## Ti3Ru2Cu (P4/mmm), Mn substituting for Cu, 1 out of 4
r²SCAN+rVV10 results
DOS within ~0.4 eV of E_F: 0.562 states/eV per atom

## CaAuAs(11-20) slab (P-6m2), 15.2 Å thick layer
DFT (PBEsol) results
theoretical band gap: 0.00 eV

## TeOSe (P2_1/m), neutral Te vacancy, 24-atom simulation cell
HSE06+D3(BJ) results
theoretical width of the largest electronic gap close to E_F: 1.295 eV
theoretical ε(lowest unoccupied) − ε(highest occupied): 1.295 eV

## InMnF3 (Ama2), (010) surface, 13.5 Å film
HISS results
remark: not the ground state
largest atomic spin magnetic moment: 4.328 μ_B

## La2Pd3AuSb4 (C222), Pb substituting for Sb (site 2 of 3), 1 in 12
SG4 results
substitution energy E_sub: 0.64 eV

## Ca2Zn3 (Immm)
DFT (PBEsol) results
heat of formation: -0.25 eV atom⁻¹

## CoAu2CuSn4 (P3m1), neutral Au vacancy (next to 1 Au, 1 Cu and 6 Sn), 32-atom simulation cell
r2SCAN meta-GGA results
average outward movement of the atoms coordinating the defect site: -0.136 Å
max. displacement of host atoms: 0.183 Å

## CaBi2S4, two-dimensional crystal
WC results
E_vac − E_VBM: 6.48 eV

## KRhSe2(11-20) slab (R3m), 5.7 Å thick layer
r2SCAN meta-GGA results
conduction band minimum below the vacuum level: 3.47 eV

## Ca3Au9Sn2 (C2/m), neutral Au-on-Sn antisite, 28-atom cell
r2SCAN meta-GGA results
DOS within ~0.4 eV of E_F: 0.333 states/eV per atom

## Rh2ZnIn5 (P4_2/m), neutral interstitial C atom, 32-atom simulation cell, with respect to the elemental phases
BEEF-vdW results
remark: doubtful: it includes the strain energy of another functional's geometry
defect formation energy: 3.14 eV

## Ag3CuIn8 (P422), neutral Ag interstitial, 24-atom cell
HSE06 hybrid DFT results
DOS within ~0.4 eV of E_F: 0.294 states/eV per atom

## Zr2TiAl3 (P63/mmc)
PBEsol+DMFT results
theoretical band gap: 0.00 eV

## B2 ScPt (Pm-3m), (110) surface, 6.9 Å film
rev-vdW-DF2 results
theoretical band gap: 0.00 eV
expt.: bulk ScPt (CsCl type, Pm-3m): band gap 0 eV (a metal, no gap)

## Sb2Se2Te (R-3m), Nb substituting for Sb, 1 in 14
DD-r²SCANH results
total spin magnetic moment of the cell: 2 μ_B
largest atomic spin magnetic moment: 1.335 μ_B

## InGa4NAs4 (Cm), (010) surface, 7.8 Å film
HSE06 hybrid DFT results
remark: doubtful: it includes the strain energy of another functional's geometry
surface formation energy: 0.45 J m⁻²

## ZrMo2O8 (C2/m), W substituting for Mo, 1 in 8
DD-RSH-CAM results
remark: doubtful: the cells may differ in a second way, such as a distortion that only some of them made, so their differences needn't come from the stated change
theoretical width of the largest electronic gap close to E_F: 5.846 eV
theoretical ε(lowest unoccupied) − ε(highest occupied): 5.846 eV

## TaAu2Cu (P4/mmm)
r2SCAN meta-GGA results
lattice parameter a: 2.933 Å
c-axis length: 7.391 Å
crystallographic density D_x: 16.67 g/cm³
mean nearest-neighbor separation: 2.735 Å
closest atom–atom distance: 2.690 Å

## Hg2GeTe4 (I-4), Au substituting for Hg (site 2 of 2), 1 out of 10
r2SCAN meta-GGA results
lattice parameter a: 6.150 Å
c-axis length: 12.26 Å
mean dopant-site bond length (CN = 4): 2.725 Å
relative change in mean atomic volume: -1.383 %

## Ba5Ag(110) slab (P4/mmm), 8.8 Å thick layer
r2SCAN meta-GGA results
DOS within ~0.2 eV of E_F: 1.429 states/eV per atom

## SrPd4In6 (I-42m)
PET-OMat-S (machine-learned potential) results
lowest Γ-point phonon frequency excluding acoustic modes (imaginary reported as negative): 43.85 cm^-1

## NaCu4S4 (P-3m1), neutral Cu vacancy (4-fold site), 36-atom simulation cell, with respect to the elemental phases
MACE-MPA-0 (machine-learned potential) results
defect formation energy: 0.82 eV

## Sr2Ag2Zn (C2/m)
HSE06 hybrid DFT results
DOS within ~0.4 eV of E_F: 0.477 states/eV per atom
G_H: 14.59 GPa
E_Hill: 38.04 GPa
ν_H: 0.303
polycrystalline longitudinal sound velocity: 3.100 km/s
shear sound speed (polycrystalline): 1.647 km/s

## GaN, (110)-oriented slab, roughly 8 angstroms thick
PBEsol+SOC results
workfunction: 4.74 eV